First-principles data

[PBE0-D3(BJ)//ωB97X-D3(BJ)] the gas-phase protolysis InCp + HCOOH → In(HCOO) + CpH (remark: the same calculation in ωB97M-V missed its lab check on activation energies): H(TS) − H(separated reactants) at 298 K on the singlet (S = 0) surface = 36.4 kJ mol⁻¹
[r2SCAN+rVV10] Pca2_1 ZrO₂ (010) slab in vacuum (6 cation layers), bulk P ∥ c, 2×1 cell, adsorbate-free (remark: not checked against measurements): mean bond length of surface oxygen with 2 cation neighbours = 1.97 Å, mean Bader charge qB of μ_2-O at the surface = -1.22 e, mean bond length of surface oxygen with 3 cation neighbours = 2.13 Å, mean Bader charge qB of μ_3-O at the surface = -1.35 e, mean bond length of surface oxygen with 4 cation neighbours = 2.24 Å, mean Bader charge qB of μ_4-O at the surface = -1.38 e
[transition-state theory with Eckart tunneling on PW6B95-D3(BJ)//ωB97X-D3(BJ)] PtCl₂(CO)₂ + SiH₂I₂ → PtClI(CO)₂ + SiH₂ClI (gas-phase ligand exchange) (remark: not checked against measurements): log₁₀ of the rate coefficient in cm³ molecule⁻¹ s⁻¹ at 100 °C in the high-pressure limit = -25.0, log₁₀ of the rate coefficient in cm³ molecule⁻¹ s⁻¹ at 200 °C in the high-pressure limit = -23.0, log₁₀ of the rate coefficient in cm³ molecule⁻¹ s⁻¹ at 300 °C in the high-pressure limit = -21.6, log₁₀ of the rate coefficient in cm³ molecule⁻¹ s⁻¹ at 400 °C in the high-pressure limit = -20.7
[RPBE//rev-vdW-DF2] surface dissociation step SiHN(CH₃)₂* + * → SiN(CH₃)₂* + H* on Ni/Si-terminated NiSi(111): activation barrier relative to the adsorbed reactant = 0.62 eV
[PBEsol on r2SCAN geometries] hexagonal osmium [P6₃/mmc, hexagonal], Si diffusing by the vacancy mechanism, occupying the Os lattice site, associated with a missing Os atom (remark: not checked against measurements): activation energy for migration within the (001) plane = 2.66 eV, upper bound on the migration barrier for three-dimensional diffusion = 2.71 eV, E_saddle,max (solute hops) − E_min (solute–vacancy pair) = 0.46 eV, solute–vacancy binding enthalpy at 0 K (positive when the pair is bound) = 0.52 eV
[PBEsol + Boltzmann transport with a constant mean free path] orthorhombic Ca-Pd-In compound CaPdIn₂ [Cmcm, orthorhombic], after r2SCAN structural relaxation, unit cell with a < c < b (remark: the same calculation in r2SCAN missed its lab check): 295 K Hall concentration (unsigned, from the mean Hall coefficient) = 9.67 ×10²² cm⁻³, Hall mobility μH at 295 K per nanometer of mean free path = 0.423 cm²/(V s)
[ωB97M-V without VV10//ωB97X-D3(BJ)] gaseous RuO2I2, name: diiododioxoruthenium (remark: not checked against measurements): orientationally averaged static electronic polarizability = 16.6 Å³
[PBEsol ΔSCF on r2SCAN+rVV10 geometries] Ir(111), with a quarter layer of O in fcc hollows (2×2), C atom (bonded to H and 2 C, and to Ir of the surface) of intact adsorbed hexafluoroacetylacetone (enol), coverage 0.98 per nm² (remark: its lab check passed, but had no case like this; a bond of the surface opens): EB(C 1s) (EF = 0, calibrated to one experimental line) = 284.14 eV
[B2GP-PLYP-D3(BJ)//ωB97X-D3(BJ)] the gas-phase dissociative electron attachment e⁻ + SnMe2Br2 → SnMeBr2 + CH3⁻ (remark: not checked against measurements): reaction threshold energy from thermochemistry at 0 K = 2.84 eV
[DFT-r2SCAN] amorphous In-Ga oxide (In:Ga = 2:1), O atom (bonded to 2 In and 1 Ga; 3.91 Å from the defect) at interstitial H (charge -1; as a hydroxyl; nearest metals In at 2.4 Å, In at 2.5 Å, In at 2.6 Å, Ga at 2.8 Å and In at 3.1 Å) (remark: not checked against measurements; a learned potential made the glass; the structure isn't a minimum in HSE06; it may ionize in a larger cell; metals trap two of the electrons, and in HSE06 such forms are almost never as stable as charge +1; without the cell's charged background, about 0.2 eV higher per unit of positive charge; with the core hole its sign may differ): initial-state oxygen 1s core-electron binding energy minus its mean value in the film without defects = 0.03 eV, O 1s binding energy shift in the initial-state approximation, relative to the same atom without the defect = -0.03 eV
[rev-vdW-DF2] gaseous In2(C10H22N2O2)(Me)4 (C10H22N2O2 has SMILES CC(C)(C)N([O-])CCN([O-])C(C)(C)C), from the crystal with space group C2/c, 2 formula units per primitive cell, hypothetical packing copied from the Ga analogue: net dipole moment = 3.61 D, average In-O bond distance = 2.149 Å, average In-C bond distance = 2.173 Å, average In-N bond distance = 2.348 Å
[HISS + transition-state theory with a kT/h prefactor] dangling bond on an As atom back-bonded to one As, one Ga and one In, near the interface between Al₂O₃ and In₀.₅Ga₀.₅As(001) terminated by As, 1.4 Å into the In0.5Ga0.5As from interface 2, the lower As-terminated (001) face of In0.5Ga0.5As against Al2O3, total charge 0, reaction: As• + NH3 → As-NH2 + H (remark: one path at one site in one model; the bonds that change differ from those named; the released atom ends up bonded, not free; not checked against measurements): order of magnitude, log10(k/s⁻¹), of the forward rate with zero-point vibrational energy correction at 125 °C = 2.3, order of magnitude, log10(k/s⁻¹), of the forward rate with zero-point vibrational energy correction at 400 °C = 6.9